Formula & Symmetry & System & Method & Result \\
\hline
Au & Fm-3m & +1.5% biaxial strain in the (111) plane & EAM (force field) & strain energy per atom 4.126 meV atom⁻¹; average in-plane stress (σ$_{xx}$ + σ$_{yy}$)/2 (tensile > 0) 2.491 GPa \\
Ga$_2$AlP$_2$As & I$\bar{4}$m2 & -0.75% biaxial strain in the (001) plane & GFN1-xTB (tight binding) & strain energy per atom 0.798 meV atom⁻¹; average in-plane stress (σ$_{xx}$ + σ$_{yy}$)/2 (tensile > 0) -0.765 GPa \\
Ga2Al5P4Sb3 & R3m & +4.5% biaxial strain in the (11-20) plane & r2SCAN+rVV10 & strain energy per atom 43.34 meV atom⁻¹; average in-plane stress (σ$_{xx}$ + σ$_{yy}$)/2 (tensile > 0) 6.119 GPa \\
hafnium tantalum tungsten oxide (HfTa$_2$WO$_{10}$) & P4mm & +3.6% shear strain between [110] and [001] & CHGNet 0.3.0 (machine-learned potential) & strain energy per atom 1.678 meV atom⁻¹; shear stress component 0.907 GPa \\
Al5PBi2Sb2 & R3m & +1.6% biaxial strain in the (0001) plane & PBEsol & strain energy per atom 4.896 meV atom⁻¹; average in-plane stress (σ$_{xx}$ + σ$_{yy}$)/2 (tensile > 0) 1.692 GPa \\
half-Heusler TiCoSb & - & -3% uniaxial strain along [110] & r2SCAN & strain energy per atom 9.968 meV atom⁻¹; tension-positive uniaxial stress -6.355 GPa \\
CaGeO$_3$ perovskite & Pnma & -2.25% biaxial strain in the (100) plane & PET-MAD-S 1.6 (machine-learned potential) & strain energy per atom 14.19 meV atom⁻¹; average in-plane stress (σ$_{xx}$ + σ$_{yy}$)/2 (tensile > 0) -10.04 GPa \\
iron aluminum vanadium silicide (Fe$_6$Al$_3$VSi$_2$) & Cmmm & +0.8% uniaxial strain along [001] & PET-OMat-S (machine-learned potential) & strain energy per atom 0.618 meV atom⁻¹; tension-positive uniaxial stress 2.225 GPa \\
LuScTe$_2$BrCl & Pmm2 & +3% biaxial strain in the (001) plane & PET-OMAD-S+D3(BJ) (machine-learned potential) & strain energy per atom 14.51 meV atom⁻¹; average in-plane stress (σ$_{xx}$ + σ$_{yy}$)/2 (tensile > 0) 2.554 GPa \\
RuIr5 & Cmmm & +3% biaxial strain in the (001) plane, other dimensions held & SevenNet-l3i5 (machine-learned potential) & strain energy per atom 54.29 meV atom⁻¹; average in-plane stress (σ$_{xx}$ + σ$_{yy}$)/2 (tensile > 0) 18.50 GPa \\
scandium gold oxide (ScAuO$_2$) & P6$_3$/mmc & -0.5% biaxial strain in the (0001) plane & PET-OMat-S (machine-learned potential) & strain energy per atom 0.399 meV atom⁻¹; average in-plane stress (σ$_{xx}$ + σ$_{yy}$)/2 (tensile > 0) -0.919 GPa \\
scandium selenide (Sc$_2$Se$_3$) & Immm & +0.5% uniaxial strain along [010] & LDA & strain energy per atom 0.294 meV atom⁻¹; tension-positive uniaxial stress 0.810 GPa \\